Computed values

formula, space group, case, method, result
EuIn2Ir4Ge4, I-42m, "(001) surface, 8.7 Å film", r²SCAN, density of states within about 0.2 eV of the Fermi level 0.640 states/eV per atom; spin polarisation near the Fermi level 27.74 %; largest spin moment on one atom 6.830 μB
PuIn, P4/mmm, -, HSE, density of states within about 0.2 eV of the Fermi level 0.584 states/eV per atom; spin polarisation near the Fermi level 48.87 %; largest spin moment on one atom 5.246 μB
Rh2Al3, P-3m1, -, GGA-PBEsol, density of states within about 0.2 eV of the Fermi level 0.574 states/eV per atom
ScWO4, Cmmm, "(010) surface, 13.9 Å film", HSE, density of states within about 0.2 eV of the Fermi level 0.224 states/eV per atom
Fe4Zn3, -, "film, in (001) orientation,, ≈10-Å-thick layer, film plane {100} in the underlying cubic frame, outermost Zn exchanged for In", WC, density of states within about 0.2 eV of the Fermi level 0.762 states/eV per atom; spin polarisation near the Fermi level -0.01 %; largest spin moment on one atom 2.160 μB
V4AgS8, "I-4m2, #119", "(0 0 1) facet, film 9.6 angstroms in thickness", r²SCAN, density of states within about 0.2 eV of the Fermi level 0.473 states/eV per atom; spin polarisation near the Fermi level 73.62 %; largest spin moment on one atom 1.532 μB
TaNb2Al9, "C2/m, #12", "(1 1 0) facet, film 10.5 angstroms in thickness", BEEF-vdW, density of states within about 0.2 eV of the Fermi level 0.386 states/eV per atom
TiTa2Ru5Al2, P4/mmm, "(110) surface, 8.7 Å film", r²SCAN, density of states within about 0.2 eV of the Fermi level 0.647 states/eV per atom